DFT results

Task: estimate the DFT-PBEsol result for tetragonal KNa₂CrO₄ (I4̄2m, tetragonal).
Answer: transverse speed of sound in a polycrystal 2.541 km/s and elastic Debye temperature 345.1 K

Q: What does DFT-PBEsol give for tetragonal Ti₂Ru₃Ni₂Al₃(110) surface (P4mm, tetragonal) (4.3 Å film)?
A: The surface energy is 2.30 J/m2.

Q: What does DFT-PBEsol give for monoclinic ordered Rb₀.₅Na₀.₅PbSb₀.₂₅As₀.₇₅ (Cm, monoclinic) (remark: doubtful: the gap is so narrow that the bands may be inverted)?
A: The hole mass (harmonic mean over directions) is 0.397 m_e.

Task: estimate the HSE03 result for rhombohedral PrAlH₆(112̄0) surface (R3̄m, rhombohedral) (12.6 Å film).
Answer: net magnetic moment 0.25 μB/atom

Task: estimate the DFT-r2SCAN result for hexagonal Zr₃FeAl₃Si₂(101̄0) surface (P6̄2m, hexagonal) (22.8 Å film).
Answer: surface energy 1.57 J/m2

Q: What does DFT-HSE06 give for the point defect Auᵢ⁰ in orthorhombic MnAu₁₄Ge (Amm2, orthorhombic) (32-atom cell, from the pure elements) (remark: doubtful: it includes the strain energy of another functional's geometry)?
A: The formation energy is 1.75 eV.

Q: What does DFT-PBEsol give for tetragonal Ni₇GaAs₂ (I4/mmm, tetragonal)?
A: The calculated band gap is 0.00 eV.

Q: What does PBEsol+DMFT give for the point defect Cd_Mn in hexagonal Mn₃Fe₂Si₃ (P6₃/mcm, hexagonal) (1 in 12)?
A: The largest lasting moment of a d shell in the paramagnet is 2.386 μB and the largest instantaneous moment of a d shell is 2.882 μB.